First-principles data

compound & symmetry & theory & permittivity at 633 nm (ε1) & permittivity at 633 nm (ε2) \\
\hline
CaCu2Zn2 & I4/mmm & DFT (r2SCAN) & -20 & 9.1 \\
Bi$_2$Pd$_4$Ba$_3$ & C2/m & r²SCAN+rVV10 & 3.4 & 13 \\
In$_2$MgCa$_3$ & Cmmm & DFT (r2SCAN) & -3.8 & 15 \\
HfScAs$_2$ & I4$_1$/amd & DFT (r2SCAN) & 6.5 & 8.4 \\
Pb$_2$Sb$_2$O$_7$ & Fd$\bar{3}$m & DFT (r2SCAN) & 5.0 & 0.11 \\
PdLaSi$_3$ & P2/m & DFT (r2SCAN) & 3.7 & 18 \\
La2Pd9Ag & P4/mmm & DFT (r2SCAN) & 6.6 & 17 \\
SnIn$_2$Rh$_2$ & P4/mbm & DFT (r2SCAN) & -1.9 & 19 \\
TiRh2Zn & P4/mmm & DFT (r2SCAN) & 14 & 29 \\
IrNi$_2$ & I4/mmm & DFT (r2SCAN) & -17 & 27 \\
Mg4PdAg2 & R-3m & DFT (r2SCAN) & -17 & 8.3 \\
Ag$_2$Mg$_3$Ca$_2$ & C2/m & DFT (r2SCAN) & -14 & 10 \\
RuMn$_2$N & R3m & DFT (r2SCAN) & -0.83 & 26 \\
Os$_2$AcSi$_2$ & I4/mmm & DFT (r2SCAN) & 5.5 & 9.3 \\
Au$_4$Cu$_2$Ca$_3$ & C2/m & DFT (r2SCAN) & -5.3 & 14 \\
GaAg$_2$BaS$_4$ & I222 & DFT (r2SCAN) & 4.1 & 2.0 \\
Al$_4$IrNiSc$_2$ & Amm2 & DFT (r2SCAN) & -1.6 & 17 \\
La2Pd5Cu2 & P4/mmm & DFT (r2SCAN) & 4.6 & 19 \\
PtRhMoW & Pmmm & DFT (r2SCAN) & -0.91 & 37 \\
In$_2$BaSb$_2$ & P6$_3$/mmc & r²SCAN+rVV10 & 21 & 12 \\
InLa$_2$CaC & P4/mmm & DFT (r2SCAN) & 4.6 & 14 \\
In$_2$AgY$_2$ & Amm2 & DFT (r2SCAN) & 0.43 & 16 \\
RhNi$_2$Ti$_2$ & P4/mbm & DFT (r2SCAN) & 9.1 & 22 \\
Ba2Zn3Al2 & C2/m & DFT (r2SCAN) & -5.7 & 19 \\